Simulation summary

Calculations on an inhibitor layer of 2,2,6,6-tetramethyl-3,5-heptanedione (enol) (bound by Hthd → C11H19O2* + ½ H2) on clean TiN (100) facet (supercell area 1.78 nm², surface density 0.6 molecules per nm²) with r2SCAN+rVV10 yield a mean oxygen-titanium bond length to the surface of 1.96 Å, a mean net Bader charge of the largest adsorbed fragment per molecule of -0.89 e and a change in cell dipole moment relative to the uninhibited surface, positive with the positive end outward of 0.06 e Å.